{"formula": "KNaSrCaI₆", "sg": "R3", "xc": "PBEsol+D3(BJ)", "computed minimum direct energy gap [eV]": 4.025}
{"formula": "ordered Mo₀.₇₅W₀.₂₅O₃", "sg": "Cm", "case": "(001) biaxial strain, ε = +2%", "xc": "HSEsol", "computed minimum direct energy gap [eV]": 3.249}
{"formula": "lithium hexafluorostannate (Li₂SnF₆)", "sg": "P3̄1m", "case": "using the Li₂PbF₆ cell parameters", "xc": "HSE06", "computed minimum direct energy gap [eV]": 7.490}
{"formula": "ZrHfSnS₆", "sg": "P3m1", "case": "using the ZrHfSnSe₆ cell parameters", "xc": "BEEF-vdW", "computed minimum direct energy gap [eV]": 1.634}
{"formula": "PbMgSn₃Se₂Te₃", "sg": "Amm2", "case": "(001) biaxial strain, ε = -1%", "xc": "r2SCAN", "computed minimum direct energy gap [eV]": 0.252}
{"formula": "CsMg₂Ca₂As₃", "sg": "Pmmm", "xc": "HSE06", "computed minimum direct energy gap [eV]": 1.817}
{"formula": "rhombohedral Ba₂BiSbO₆", "case": "(0001) biaxial strain, ε = +0.5%", "xc": "AM05", "computed minimum direct energy gap [eV]": 2.677}
{"formula": "C₇H₁₁NO₅", "sg": "P1̄", "case": "-2% [010] uniaxial strain", "xc": "HSE06+D3(BJ)", "computed minimum direct energy gap [eV]": 3.966, "σ (uniaxial, tension positive) [GPa]": -0.287}
{"formula": "CdGaSbTe", "sg": "R3m", "xc": "r2SCAN+D3(BJ)", "computed minimum direct energy gap [eV]": 0.268}
{"formula": "C₅H₄N₂O₃S₂", "sg": "P1̄", "xc": "HSE12s", "computed minimum direct energy gap [eV]": 3.277}
{"formula": "ZnCdO4", "sg": "P21/c", "xc": "PBEsol+D3(BJ)", "computed minimum direct energy gap [eV]": 1.852}
{"formula": "C6H5FN2", "sg": "P-1", "case": "at 1.5 GPa", "xc": "r2SCAN+D3(BJ)", "computed minimum direct energy gap [eV]": 3.726}